Simulation summary

Within r2SCAN meta-GGA, LaNiPtGa2 in P4/nmm is found to have a mean La Bader volume of 21.2 Å³, a mean Ni Bader volume of 15.9 Å³, a mean Pt Bader volume of 25.4 Å³ and a mean Ga Bader volume of 15.1 Å³.
InPd3Mn in C2/c was studied in r2SCAN meta-GGA, where its mean Mn Bader volume equals 11.6 Å³, its mean Pd Bader volume equals 17.5 Å³ and its mean In Bader volume equals 15.3 Å³.
Within r2SCAN meta-GGA, Ir4Y3Ge13 in Pm-3n is found to have a mean Y Bader volume of 14.7 Å³, a mean Ir Bader volume of 20.9 Å³ and a mean Ge Bader volume of 18.1 Å³.
Cu4YP3 in P4/mmm was studied in r2SCAN meta-GGA, where its mean Y Bader volume equals 14.6 Å³, its mean Cu Bader volume equals 12.1 Å³ and its mean P Bader volume equals 17.7 Å³.
Within r²SCAN+rVV10, Pb3Se2I2 in C2/m is found to have a mean Pb Bader volume of 26.7 Å³, a mean Se Bader volume of 35.3 Å³ and a mean I Bader volume of 49.0 Å³.
Au2CuLa3 in Cmmm was studied in r2SCAN meta-GGA, where its mean La Bader volume equals 23.2 Å³, its mean Cu Bader volume equals 25.1 Å³ and its mean Au Bader volume equals 30.9 Å³.
Within r²SCAN+rVV10, SrLiCs2Cl5 in Cmc21 is found to have a mean Cs Bader volume of 37.7 Å³, a mean Li Bader volume of 3.8 Å³, a mean Sr Bader volume of 19.0 Å³ and a mean Cl Bader volume of 37.7 Å³.
Within r2SCAN meta-GGA, PdVTi3 in Ima2 is found to have a mean Ti Bader volume of 13.3 Å³, a mean V Bader volume of 15.8 Å³ and a mean Pd Bader volume of 24.9 Å³.
Within r2SCAN meta-GGA, GaNi3V2 in Cmmm is found to have a mean V Bader volume of 10.1 Å³, a mean Ni Bader volume of 13.2 Å³ and a mean Ga Bader volume of 12.9 Å³.
Within r2SCAN meta-GGA, Bi2PtPd4 in C2/m is found to have a mean Pd Bader volume of 17.1 Å³, a mean Pt Bader volume of 18.5 Å³ and a mean Bi Bader volume of 20.2 Å³.
HgAg2Cs2Cl6 in R-3m was studied in r²SCAN+rVV10, where its mean Cs Bader volume equals 40.3 Å³, its mean Ag Bader volume equals 22.3 Å³, its mean Hg Bader volume equals 19.5 Å³ and its mean Cl Bader volume equals 31.7 Å³.
RuCs3O3 in Cmcm was studied in r²SCAN+rVV10, where its mean Cs Bader volume equals 34.2 Å³, its mean Ru Bader volume equals 22.3 Å³ and its mean O Bader volume equals 16.9 Å³.
SnY6P3S2 in C2/m was studied in r2SCAN meta-GGA, where its mean Y Bader volume equals 15.6 Å³, its mean Sn Bader volume equals 37.9 Å³, its mean P Bader volume equals 30.9 Å³ and its mean S Bader volume equals 29.3 Å³.
Within r²SCAN+rVV10, RaSn2Cl6 in C2/m is found to have a mean Ra Bader volume of 30.7 Å³, a mean Sn Bader volume of 26.1 Å³ and a mean Cl Bader volume of 31.1 Å³.
Ga4Mn2Y in I4/mmm was studied in r2SCAN meta-GGA, where its mean Y Bader volume equals 15.3 Å³, its mean Mn Bader volume equals 13.7 Å³ and its mean Ga Bader volume equals 18.4 Å³.
CoCr2Ti3P6O24 in P1 was studied in r²SCAN+U, where its mean Co Bader volume equals 8.9 Å³, its mean Cr Bader volume equals 11.9 Å³, its mean Ti Bader volume equals 6.9 Å³, its mean P Bader volume equals 2.8 Å³ and its mean O Bader volume equals 15.3 Å³.
Within r²SCAN+rVV10, InCs3P2 in P-1 is found to have a mean Cs Bader volume of 39.7 Å³, a mean In Bader volume of 24.3 Å³ and a mean P Bader volume of 40.8 Å³.
Within r²SCAN+rVV10, NpMgAc2S6 in P21/c is found to have a mean Mg Bader volume of 5.7 Å³, a mean Ac Bader volume of 24.4 Å³, a mean Np Bader volume of 18.4 Å³ and a mean S Bader volume of 29.3 Å³.
Within r2SCAN meta-GGA, Ti2Ge3Si in C2221 is found to have a mean Ti Bader volume of 10.4 Å³, a mean Ge Bader volume of 17.9 Å³ and a mean Si Bader volume of 17.5 Å³.
Within r2SCAN meta-GGA, ScY3Na4O8 in R-3m is found to have a mean Na Bader volume of 8.4 Å³, a mean Y Bader volume of 12.3 Å³, a mean Sc Bader volume of 8.8 Å³ and a mean O Bader volume of 16.6 Å³.
Within r²SCAN+U, PuTl2RbCl6 in P21/c is found to have a mean Rb Bader volume of 28.7 Å³, a mean Tl Bader volume of 33.8 Å³, a mean Pu Bader volume of 20.5 Å³ and a mean Cl Bader volume of 35.3 Å³.
Within r2SCAN meta-GGA, Mo6AlGe in Pm-3 is found to have a mean Mo Bader volume of 16.2 Å³, a mean Al Bader volume of 8.2 Å³ and a mean Ge Bader volume of 15.5 Å³.
AlRhZr in P-62m was studied in r2SCAN meta-GGA, where its mean Zr Bader volume equals 14.1 Å³, its mean Rh Bader volume equals 27.3 Å³ and its mean Al Bader volume equals 10.0 Å³.
CsCmSiS4 in Pnma was studied in r²SCAN+rVV10, where its mean Cs Bader volume equals 37.9 Å³, its average Bader volume of Cm equals 19.5 Å³, its mean Si Bader volume equals 5.3 Å³ and its mean S Bader volume equals 31.1 Å³.